r2SCAN predicts that the Y-Ag compound Y3Ag (space group Pnma, no. 62) has a shortest Y–Ag distance of 2.89 Å.